- TiB31CN31 (R3m, no. 160): r2SCAN bulk modulus B0 374 GPa
- LiSrBiMoO6 (P2_1, no. 4): r2SCAN bulk modulus B0 59 GPa
- LiZr2Nb2Ge2O (P4/nmm, no. 129): PBEsol bulk modulus B0 120 GPa
- LiIr (P6_3/mmc, no. 194): r2SCAN+rVV10 bulk modulus B0 161 GPa
- Mg17Si12 (I-43m, no. 217): r2SCAN bulk modulus B0 50 GPa
- molybdenum disilicide (Pnma, no. 62): r2SCAN bulk modulus B0 204 GPa [measured: MoSi2 (tetragonal, I4/mmm): bulk modulus 188.7 GPa (298 K, sample density 5.966 g/cm3, about 95% dense)]
- NbRh3Pd2 (R3m, no. 160): r2SCAN bulk modulus B0 236 GPa
- calcium pyrovanadate (P4_12_12, no. 92): r2SCAN bulk modulus B0 87 GPa
- Ti3O2N2 (R-3m, no. 166): r2SCAN bulk modulus B0 87 GPa
- Ti28N33 (Fmmm, no. 69): r2SCAN bulk modulus B0 255 GPa
- La2Sc2Si2B (I4/mmm, no. 139): r2SCAN bulk modulus B0 67 GPa
- NaPd2Si2 (I4/mmm, no. 139): r2SCAN bulk modulus B0 101 GPa
- La4Ni3 (I-43d): PBEsol bulk modulus B0 55 GPa
- Hf2Si3As (Cmcm, no. 63): r2SCAN bulk modulus B0 135 GPa
- Ni3InSnS2 (R-3m, no. 166): r2SCAN bulk modulus B0 81 GPa
- Sn4NbO6 (P2_12_12, no. 18): r2SCAN bulk modulus B0 31 GPa
- HfZrGe2SbTe (P4/nmm, no. 129): r2SCAN+rVV10 bulk modulus B0 65 GPa
- ZnNiF6 (R-3, no. 148): r2SCAN+rVV10 bulk modulus B0 57 GPa
- NaZr8In4Al2N4 (Pmm2, no. 25): PBEsol bulk modulus B0 66 GPa
- CoNiAlSi2 (P3m1, no. 156): r2SCAN bulk modulus B0 183 GPa
- TeSO5 (P-1, no. 2): r2SCAN+rVV10 bulk modulus B0 46 GPa
- Cu2ZrSe3 (C2/m, no. 12): r2SCAN bulk modulus B0 52 GPa
- Be3WN4 (Pmn2_1, no. 31): r2SCAN bulk modulus B0 192 GPa
- Pr2SiO4Te (P21/c): r2SCAN bulk modulus B0 83 GPa